Calculated properties

Crystal & Case & Functional & Remark & O K-edge absorption onset at a cross section of 0.25 Mb [eV] & E$_{centroid}$ (O K-edge XAS, 528–548 eV) [eV] & O K-edge XAS peak position (1st of 5 peaks) [eV] & Absorption peak position E$_{peak}$ at the O K edge (peak 2 of 5) [eV] & O K-edge absorption peak energy (3rd of 5 peaks) [eV] & X-ray absorption peak energy E$_p$ (O K edge, 4th of 5 peaks) [eV] \\
\hline
amorphous InGaZnO4 of low density (4.75 g/cm³) & O atom (neighbours Zn at 1.84 Å (which has 4 O), In at 2.04 Å (5 O), In at 2.05 Å (5 O)), defect-free, quenched sample 1, 1 eV broadening, energy scale calibrated to ZnO's measured peak & r²SCAN with a full core hole & such values missed their lab check; a learned potential made the glass & 531.39 & 538.75 & 533.0 & 534.9 & 537.0 & 540.1 \\